1. SrPbTi2O6 (space group Pmc2_1), wavelength: 1064: at 1064 nm, r2SCAN carried to HSE06's gap by Miller's rule phase-matched effective d at 1064 nm in the best direction 5.81 pm/V, phase-matched d²/n³ at 1064 nm 2.66 pm²/V², powder's d at 1064 nm 10.13 pm/V, largest d for like polarisations at 1064 nm 16.01 pm/V